Computed values

DFT-r2SCAN predicts that the Sc-Mg-Co compound Sc$_{2}$MgCo (space group P4/mmm) has a net spin moment of 0.3 μB per atom.
r²SCAN+rVV10 predicts that Cs6Te2Se (space group Immm) has an electron DOS mass m$_{de}$ of 0.33 m_0, an electron effective density of states (Nc) at 300 K of 4.8e+18 cm⁻³, an energy offset of the second conduction band from the first of 0.56 eV, a hole effective mass m$_{p}$* of 3.2 m_0, a density of states effective mass of holes of 9.6 m_0 and a N$_{V}$ (300 K) of 7.5e+20 cm⁻³.